First-principles data

According to PBE+U, A-site-ordered perovskite GdMn<sub>4</sub>Cu<sub>3</sub>O<sub>12</sub> has an enthalpy of formation of -1.8 eV per atom.
At the SevenNet-l3i5+D3(BJ) (machine-learned potential) level, ZrGeO4 (Cmmm) shows an enthalpy of formation of -2.5 eV per atom.
At the rSCAN level, TiWIr<sub>3</sub>Ni<sub>3</sub> (Pmm2, #25) (remark: doubtful: it includes the strain energy of another functional's geometry) shows an enthalpy of formation of -0.4 eV per atom.
According to LDA, CdSnO<sub>2</sub> (P4mm, #99) (remark: doubtful: it includes the strain energy of another functional's geometry) has an enthalpy of formation of -1.2 eV per atom.
Experimentally, HFeO2 (goethite, Pnma) has a formation enthalpy of -561.66 kJ/mol (298.15 K). According to PBE, HFeO<sub>2</sub> (Pnma, #62) (remark: doubtful: it includes the strain energy of another functional's geometry) has an enthalpy of formation of -1.1 eV per atom.
According to PET-OMat-S (machine-learned potential), CaVCl<sub>5</sub> (C2/c, #15) has an enthalpy of formation of -1.8 eV per atom.
According to revTPSS, VMoO<sub>5</sub> (I4mm, #107) (remark: doubtful: it includes the strain energy of another functional's geometry) has an enthalpy of formation of -1.9 eV per atom.
According to PET-OMAD-S (machine-learned potential), AuAgZn<sub>6</sub> (R-3m, #166) has an enthalpy of formation of -0.1 eV per atom.
According to r2SCAN, W<sub>3</sub>HfSe<sub>6</sub>Te<sub>2</sub> (P-6m2, #187) (remark: doubtful: it includes the strain energy of another functional's geometry) has an enthalpy of formation of -0.6 eV per atom.
According to SevenNet-l3i5 (machine-learned potential), SnPbHf2O6 (Amm2) has an enthalpy of formation of -2.5 eV per atom.
According to PBE+U, GdPd9Tl2 (R-3m) has an enthalpy of formation of -0.3 eV per atom.
At the SevenNet-l3i5 (machine-learned potential) level, ordered Zr<sub>0.25</sub>Ti<sub>0.75</sub>O<sub>2</sub> (Cm, #8) shows an enthalpy of formation of -3.1 eV per atom.
According to PBEsol, ordered SrZr<sub>0.5</sub>Ti<sub>0.5</sub>O<sub>3</sub> (Fm-3m, #225) has an enthalpy of formation of -3.3 eV per atom.
According to PBEsol, CuAl<sub>3</sub> (P-3m1, #164) has an enthalpy of formation of 0.0 eV per atom.
According to SCAN, In<sub>2</sub>NSb (P3m1, #156) (remark: doubtful: it includes the strain energy of another functional's geometry) has an enthalpy of formation of 0.3 eV per atom.
At the r2SCAN level, ordered Ba<sub>0.5</sub>Sr<sub>0.5</sub>HfO<sub>3</sub> (Pmm2, #25) (remark: doubtful: it includes the strain energy of another functional's geometry) shows an enthalpy of formation of -3.7 eV per atom.
At the r2SCAN level, W<sub>2</sub>Fe<sub>4</sub>ZnSn (R-3m, #166) (spins ferromagnetic) (remark: doubtful: it includes the strain energy of another functional's geometry) shows an enthalpy of formation of 0.3 eV per atom.
According to PET-MAD-S 1.6 (machine-learned potential), ordered In<sub>0.25</sub>Al<sub>0.75</sub> (P-6m2, #187) has an enthalpy of formation of 0.1 eV per atom.
According to r2SCAN, In4AlP2Sb3 (Imm2) has an enthalpy of formation of -0.3 eV per atom.
According to SevenNet-0 (machine-learned potential), Li<sub>16</sub>Sb<sub>2</sub>N<sub>8</sub>O (R-3, #148) has an enthalpy of formation of -0.6 eV per atom.
According to PBE, Ni<sub>3</sub>Ag<sub>3</sub>Sn<sub>2</sub> (R3m, #160) has an enthalpy of formation of 0.1 eV per atom.
At the MS2 level, VMoGeSi<sub>3</sub> (Amm2, #38) (remark: doubtful: it includes the strain energy of another functional's geometry) shows an enthalpy of formation of -0.3 eV per atom.
As measured, TiP (P63/mmc) has a formation enthalpy of -1.47 eV/atom (hexagonal, 298 K). According to PBE, TiP (P6<sub>3</sub>/mmc, #194) (remark: doubtful: it includes the strain energy of another functional's geometry) has an enthalpy of formation of -1.2 eV per atom.
According to PET-OMat-S (machine-learned potential), RuMn<sub>3</sub>N (C2, #5) (remark: not the ground state; doubtful: it relaxed to a cell whose proportions differ from the given one's by over 8%) has an enthalpy of formation of 0.1 eV per atom.